Compound; Space group; System; Functional; Remark; Segregation energy per In atom from the bulk to the relaxed fracture surface (negative for an embrittler) [eV]; Change in relaxed work of separation ΔW_sep/W_sep,0 relative to the pure crystal [%]
copper (Cu); Fm-3m, no. 225; brittle cleavage along a (111) sheet of In solutes occupying Cu lattice sites, In areal density 9.04 nm⁻², i.e. 1 per 2 in-plane primitive cells, uncharged cell, interlayer spacing 2.06 Å at the cut; r2SCAN+rVV10 on r2SCAN geometries; the same calculation in r2SCAN missed its lab check; -1.24; -48.1